The (100) face of RbCdAuS$_2$ (Pcca) was studied in r2SCAN, where its E$_{vac}$ − E$_{VBM}$ equals 2.90 eV.

Within r2SCAN+U, the (110) surface of Mn2TeO6 (P42/mnm) is found to have an E$_{vac}$ − E$_{VBM}$ of 6.86 eV.

The (102) face of Mg$_2$CdZnSe$_4$ (I$\bar{4}$2m) was studied in r2SCAN, where its E$_{vac}$ − E$_{VBM}$ equals 6.24 eV.

The (0001) face of corundum-type Ga$_2$O$_3$ was studied in r2SCAN, where its E$_{vac}$ − E$_{VBM}$ equals 7.01 eV.

The (11$\bar{1}$) face of ordered Hg$_{0.5}$Cd$_{0.5}$O (C2/m) was studied in r2SCAN, where its E$_{vac}$ − E$_{VBM}$ equals 5.32 eV.

The (01$\bar{1}$2) face of Cr$_2$O$_3$ (R$\bar{3}$c) was studied in r2SCAN+U, where its E$_{vac}$ − E$_{VBM}$ equals 5.43 eV.

Within r2SCAN+D4, the (010) face of BiAlSe$_3$ (Ama2) is found to have an E$_{vac}$ − E$_{VBM}$ of 6.08 eV.

Within r2SCAN, the (001) face of Sr$_3$Si$_2$O$_7$ (I4/mmm) is found to have an E$_{vac}$ − E$_{VBM}$ of 3.05 eV.

Within r2SCAN, the (001) surface of K2BaNb2O7 (I4/mmm) is found to have an E$_{vac}$ − E$_{VBM}$ of 4.16 eV.

The (10$\bar{1}$0) face of Ba$_4$H$_6$O (P6$_3$mc) was studied in r2SCAN, where its E$_{vac}$ − E$_{VBM}$ equals 4.42 eV.

Within r2SCAN+rVV10, the (11$\bar{2}$0) face of CdAl$_4$As$_4$S (R3m) is found to have an E$_{vac}$ − E$_{VBM}$ of 5.70 eV.

Within r2SCAN+rVV10, the (001) face of Cu$_2$InGaS$_4$ (I$\bar{4}$2m) is found to have an E$_{vac}$ − E$_{VBM}$ of 4.98 eV.

The (001) face of V$_2$O$_5$ (Pmmn) was studied in r2SCAN, where its E$_{vac}$ − E$_{VBM}$ equals 9.08 eV.

The (110) face of zinc-blende CoO was studied in r2SCAN, where its E$_{vac}$ − E$_{VBM}$ equals 4.99 eV.

Within r2SCAN+rVV10, the (001) face of CaLu$_2$O$_4$ (Pnma) is found to have an E$_{vac}$ − E$_{VBM}$ of 5.71 eV.

Within r2SCAN, the (100) surface of Bi6O8S (C2/m) is found to have an E$_{vac}$ − E$_{VBM}$ of 4.45 eV.

Within r2SCAN, the (001) face of Sr$_4$Sn$_3$O$_{10}$ (I4/mmm) is found to have an E$_{vac}$ − E$_{VBM}$ of 4.70 eV.

Within r2SCAN+rVV10, the (001) face of Cs$_2$WO$_4$ (C2/m) is found to have an E$_{vac}$ − E$_{VBM}$ of 6.32 eV.

Within r2SCAN, the (010) face of Pd$_3$Se$_4$ (Cmcm) is found to have an E$_{vac}$ − E$_{VBM}$ of 5.38 eV.

Within r2SCAN+rVV10, the (010) face of TmGaS$_3$ (Ama2) (remark: 4f levels left out) is found to have an E$_{vac}$ − E$_{VBM}$ of 7.10 eV.

Within r2SCAN, the (001) surface of Sr3Sc2O5Br2 (I4/mmm) is found to have an E$_{vac}$ − E$_{VBM}$ of 6.54 eV.

Within r2SCAN+U+rVV10, the (001) face of Cs$_2$NiO$_2$ (I4/mmm) is found to have an E$_{vac}$ − E$_{VBM}$ of 3.54 eV.

The (102) face of AgCuSe$_2$ (P4$_2$/ncm) was studied in r2SCAN, where its E$_{vac}$ − E$_{VBM}$ equals 4.79 eV.

Within r2SCAN+rVV10, the (101) face of paraelectric SbSI is found to have an E$_{vac}$ − E$_{VBM}$ of 6.16 eV.

The (11$\bar{2}$0) face of CdIn$_4$P$_4$Se (R3m) was studied in r2SCAN, where its E$_{vac}$ − E$_{VBM}$ equals 5.46 eV.

The (001) face of BaSm$_2$O$_4$ (Pnma) was studied in r2SCAN (remark: 4f levels left out), where its E$_{vac}$ − E$_{VBM}$ equals 4.84 eV.

Within r2SCAN, the (101) face of KSrVO$_4$ (P2$_1$2$_1$2$_1$) is found to have an E$_{vac}$ − E$_{VBM}$ of 5.34 eV.

Within r2SCAN+U+rVV10, the (0001) face of MoCl$_3$ (P$\bar{3}$1c) is found to have an E$_{vac}$ − E$_{VBM}$ of 7.50 eV.

The (001) surface of Ba3Hf2O7 (I4/mmm) was studied in r2SCAN, where its E$_{vac}$ − E$_{VBM}$ equals 3.94 eV.

Within r2SCAN, the (001) face of Sr$_2$SnO$_4$ (P4$_2$/ncm) is found to have an E$_{vac}$ − E$_{VBM}$ of 4.41 eV.

The (100) face of Sn$_2$Te$_5$ (C2/m) was studied in r2SCAN, where its E$_{vac}$ − E$_{VBM}$ equals 4.80 eV.

The (001) face of Ag$_2$BeSiTe$_4$ (I$\bar{4}$2m) was studied in r2SCAN, where its E$_{vac}$ − E$_{VBM}$ equals 4.44 eV.